DFT results

With r²SCAN+rVV10, we obtain for a (221)-oriented surface of GaLa3Se6 (space group Cmc2_1, No. 36) a γ_surf of 0.6 J m-2.